Calculated properties

r²SCAN run on Sc4HgP4Te (R3m), on the lattice of HgIn4P4Te finished: mean distance to the closest neighbouring atom = 2.573 angstrom, average Sc-site bond length (4 nearest neighbors) = 2.586 angstrom
HSE run on GaCrSe3 (P2_1/m), spins alternating (010) planes (remark: doubtful: it includes the strain energy of another functional's geometry) finished: energy relative to the FM-initialized state = 16.55 meV per Cr atom